Calculated properties

Task: estimate the r2SCAN+rVV10 result for C10H5ClO3 [P-1, #2].
Answer: electron density of states mass 5.9 m_e, effective density of conduction states at 300 K 3.6e+20 per cm³, distance to the next conduction band 0.02 eV, hole mass 28 m_e, hole density of states mass 16 m_e and effective density of valence states at 300 K 1.5e+21 per cm³

Task: estimate the r²SCAN result for I1 K2 N3 [P4/mbm, #127].
Answer: electron density of states mass 0.84 m_e, effective density of conduction states at 300 K 1.9e+19 per cm³, distance to the next conduction band 0.30 eV, hole mass 1.2 m_e, hole density of states mass 4.2 m_e and effective density of valence states at 300 K 2.1e+20 per cm³